Calculated properties

* atomic Cl adsorbed on the clean TiC(100) surface, adsorbate density 0.82 nm^-2: RPBE shortest Cl(adsorbate)-Ti(surface) bond length 2.36 Å
* SiH2Cl2 adsorbed on chlorinated rutile TiO2(110), with 2.6 terminal Cl and 2.6 bridging Cl per nm², coverage 0.87 per nm², intact: r²SCAN+rVV10 (remark: at best metastable, as a reacted form is lower in r2SCAN+rVV10) shortest Cl(adsorbate)-Ti(surface) bond length 2.90 Å, largest change in Si–Cl bond distance upon adsorption 0.028 Å, largest change in Si–H bond distance upon adsorption -0.008 Å
* clean C54-TiSi2(001) with adsorbed Cl2, coverage 0.64 per nm², reacted: split into 2 × Cl (on Ti), 1 Cl-Cl bond opened: RPBE (remark: the thin slab distorts; the surface is metastable, as it has a lower form) shortest Cl(adsorbate)-Ti(surface) bond length 2.29 Å
* WCl5 adsorbed on bare TiN(100), coverage 0.86 per nm², intact: r²SCAN+rVV10 shortest Cl(adsorbate)-Ti(surface) bond length 2.42 Å, shortest W(adsorbate)-N(surface) bond length 2.15 Å, largest change in W–Cl bond distance upon adsorption 0.192 Å